| crystal | case | functional | calculated E_g [eV] |
|---|---|---|---|
| Al3 Zn1 | film, in (110) orientation,, about 8 Å thick ({100} on the underlying cubic axes), with Ga for the outermost Al | r2SCAN meta-GGA | 0.0 |